Calculated properties

formula, symmetry, theory, remark, highest phonon wavenumber at q = 0 (without LO–TO splitting) [1/cm]
Ti₂GaN (titanium gallium nitride), R3m, GGA-PBEsol, without LO-TO splitting, 616
CuZr₂N (copper zirconium nitride), R3̄m, GGA-PBEsol, without LO-TO splitting, 495